Computed values

Crystal  Space group  Case  Theory  Result
Fe3Zn  Immm  -  optPBE-vdW  heat of formation 0.05 eV/atom
Cr4V3  R-3  pressurized to 5 GPa  GGA-PBEsol  atomic volume 11.6 Å³ per atom